r2SCAN gives Ra2NdBiO6 (C2/m) a reaction energy for O$_2$ evolution of 4.23 eV per molecule and a mass loss as O$_2$ in the first decomposition step of 1.8 %.